Calculated properties

lone molybdenum adatom on a pseudomorphic Ru monolayer film on Pt(111) / DFT (PBEsol) (remark: the added element's arrangement is assumed) / distance to the nearest Ru atom (at its lowest site) 2.32 Å / height above the clean surface's outermost atom (at its lowest site) 1.53 Å / Bader charge (at its lowest site) 0.56 e / magnitude of its Hirshfeld spin moment (at its lowest site) 0.00 μB